First-principles data

At the r²SCAN level, a Ga atom (bonded to 5 O; 3.87 Å from the defect) at an O vacancy (charge 0; the missing O was bonded to 3 Ga; nearest metals Ga at 1.7 Å, Ga at 1.9 Å, Ga at 3.1 Å, Ga at 3.2 Å and Ga at 3.7 Å) in amorphous Ga2O3 (remark: not checked against measurements; a learned potential made the glass; includes a lasting rearrangement of the glass; with the core hole its sign may differ) shows an initial-state Ga 1s binding-energy shift (relative to its element's mean in the defect-free film) of -0.16 eV and an initial-state Ga 1s binding-energy shift (relative to the same atom without the defect) of -0.26 eV.
According to r²SCAN, a Ga atom (bonded to 4 O; 3.83 Å from the defect) at an O vacancy (charge +2; the missing O was bonded to 1 Ga and 2 Zn; nearest metals Zn at 2.2 Å, Ga at 2.3 Å, Zn at 2.5 Å, Zn at 3.1 Å and Ga at 3.7 Å) in a-InGaZnO$_4$ at a low density of 5.53 g/cm³ (remark: not checked against measurements; a learned potential made the glass; without the cell's charged background, about 0.2 eV higher per unit of positive charge; with the core hole its sign may differ) has an initial-state Ga 1s binding-energy shift (relative to its element's mean in the defect-free film) of 0.09 eV and an initial-state Ga 1s binding-energy shift (relative to the same atom without the defect) of 0.45 eV.
At the r²SCAN level, a Ga atom (with a share of the trapped electrons; neighbours O at 1.86, 1.89 and 1.94 Å; nearest metal In at 2.71 Å; 1.7 Å from the defect) at an O vacancy (charge 0; the missing O was bonded to 3 In and 1 Ga; nearest metals In at 1.7 Å, Ga at 1.7 Å, In at 2.6 Å, In at 2.8 Å and In at 3.5 Å) in amorphous In-Ga-Zn oxide (In:Ga:Zn = 3:1:1) (remark: not checked against measurements; a learned potential made the glass; with the core hole its sign may differ) shows an initial-state Ga 1s binding-energy shift (relative to its element's mean in the defect-free film) of 0.16 eV and an initial-state Ga 1s binding-energy shift (relative to the same atom without the defect) of 0.39 eV.
At the r²SCAN level, a Ga atom (bonded to 4 O; to 5 O without the defect; 2.25 Å from the defect) at an O vacancy (charge 0; the missing O was bonded to 2 Ga and 1 Zn; nearest metals Zn at 1.5 Å, Ga at 1.6 Å, Ga at 2.3 Å, Ga at 2.5 Å and Ga at 3.4 Å) in amorphous multicomponent oxide with In, Ga and Zn cations in a mole ratio of 2:1:1 (remark: not checked against measurements; a learned potential made the glass; with the core hole its sign may differ) shows an initial-state Ga 1s binding-energy shift (relative to its element's mean in the defect-free film) of 0.51 eV and an initial-state Ga 1s binding-energy shift (relative to the same atom without the defect) of 0.29 eV.